Simulation summary

Q: What does G0W0@ωB97X-D3(BJ)//ωB97X-D3(BJ) give for gaseous MnCp(CO)(SMe2) (name: carbonyl(cyclopentadienyl)(dimethyl sulfide)manganese) (remark: not checked against measurements)?
A: The binding energy of occupied level 13, counted from the highest, with levels of like energy grouped is 12.6 eV, the binding energy of occupied level 14, counted from the highest, with levels of like energy grouped is 12.8 eV, the binding energy of occupied level 15, counted from the highest, with levels of like energy grouped is 13.4 eV, the binding energy of occupied level 16, counted from the highest, with levels of like energy grouped is 13.5 eV, the binding energy of occupied level 17, counted from the highest, with levels of like energy grouped is 13.8 eV and the binding energy of occupied level 18, counted from the highest, with levels of like energy grouped is 14.0 eV.

Q: What does DD-PBE0 on HSE06 geometries give for a Co-for-Al substitution in alpha-aluminum(III) oxide (space group R-3c, #167) (charge -2, spin 1, about C3 symmetry, nucleus: Al with 6 O at 1.90 to 1.93 Å, 2.6 Å from the atom with the most spin) (remark: the isotropic part lacks core polarization)?
A: The isotropic hyperfine parameter a for ²⁷Al is -1.16 MHz and the ²⁷Al anisotropic hyperfine constant b (A∥ = a + 2b) is 1.00 MHz.

Q: What does HSE06 ΔSCF on r2SCAN+rVV10 geometries give for a C atom (in C9H24N3O3Zr; bonded to 2 H, N and C; one of 2 alike) of the adsorbed product of the step O-Zr(NEtMe)3* + O3 → O-Zr(NEtMe)2(NMeCHMe-OOOH)* (earlier: Zr(NEtMe)4 binds at O-H and loses NEtMe as HNEtMe) on hydroxylated α-cristobalite SiO2(101) (single silanols, 4.9 OH/nm²) (coverage 0.61 per nm²) (remark: its lab check passed, but had no case like this; the product may have lower forms)?
A: The C 1s core ionization energy (relative to the vacuum level of the surface with no adsorbate, calibrated using one experimental peak) is 290.74 eV.

Q: What does RPBE//rev-vdW-DF2 give for the elementary step CH3OH* → CH2OH* + H* on EtCp-covered Mo(110) (2.3 EtCp nm⁻²) (1.75 nm² cell) (remark: any barrier to entering the layer is left out)?
A: The energy of the activated complex relative to the reactant in the gas phase is 1.26 eV.